Simulation summary

[optB88-vdW//rev-vdW-DF2] conversion of one WF6(g) with 6 Zn(C2H5)2(g) to W(s), releasing 6 Zn(C2H5)F(g), 6 C2H4(g) and 3 H2(g) (remark: this method missed its lab check, putting depositions too far uphill): electronic reaction energy ΔE_r = 5.02 eV, Δ_rG at 200 °C, p_i = 1 bar for every gas = -1.21 eV, Δ_rG at 300 °C, p_i = 1 bar for every gas = -2.32 eV, Δ_rG at 400 °C, p_i = 1 bar for every gas = -3.42 eV
[r2SCAN+rVV10//rev-vdW-DF2] the reaction Cu(acac)2(g) + Si2H6(g) → Cu(s) + 2 SiH3OC(CH3)(CHC(CH3)(O))(g), acac: acetylacetonate (remark: this method missed its lab check, putting depositions too far uphill): electronic reaction energy ΔE_r = -1.54 eV, Δ_rG at 200 °C, p_i = 1 bar for every gas = -1.47 eV, Δ_rG at 300 °C, p_i = 1 bar for every gas = -1.47 eV, Δ_rG at 400 °C, p_i = 1 bar for every gas = -1.46 eV
[rev-vdW-DF2] the reaction MoO2(acac)2(g) + 1/3 H2O(g) → Mo(s) + 19/3 CO(g) + 11/3 CH4(g), acac: acetylacetonate (remark: this method missed its lab check, putting depositions too far uphill): electronic reaction energy ΔE_r = 7.15 eV, Δ_rG at 200 °C, p_i = 1 bar for every gas = 0.20 eV, Δ_rG at 300 °C, p_i = 1 bar for every gas = -1.10 eV, Δ_rG at 400 °C, p_i = 1 bar for every gas = -2.39 eV
[RPBE//rev-vdW-DF2] reaction Ni(dmap)2(g) + 2 BH3(g) → Ni(s) + 2 BH2OCH(CH2N(CH3)2)(CH3)(g) + H2(g), dmap: 1-dimethylamino-2-propoxide (remark: this method missed its lab check, putting depositions too far uphill): electronic reaction energy ΔE_r = -4.36 eV, Δ_rG at 200 °C, p_i = 1 bar for every gas = -4.19 eV, Δ_rG at 300 °C, p_i = 1 bar for every gas = -4.18 eV, Δ_rG at 400 °C, p_i = 1 bar for every gas = -4.16 eV